Crystal & Space group & Theory & Remark & Heat of formation [eV per atom] \\
\hline
Pt$_3$AuZn$_4$ & P4/mmm & MS-B86bl & doubtful: it includes the strain energy of another functional's geometry & -0.5 \\
Ta4CN3 & Cmm2 & revTPSS & doubtful: it includes the strain energy of another functional's geometry & -1.0 \\
ordered W$_{0.5}$Mo$_{0.5}$Te$_{0.5}$SSe$_{0.5}$ & Pm & r²SCAN+rVV10 & - & -0.7 \\
GeCd$_2$Zn$_3$O$_6$ & R3 & DFT-HSE06 & - & -1.3 \\
NbNi$_2$ & Immm & SOGGA & - & -0.3 \\
PdIn$_2$ & P4/mmm & RPA@r²SCAN & - & -0.4 \\
Mg3Hf2TiZr3Pd3 & Cmm2 & r²SCAN+SOC & - & -0.4 \\
PdAuZn$_{10}$ & C2/m & PET-OMat-S (machine-learned potential) & - & -0.2 \\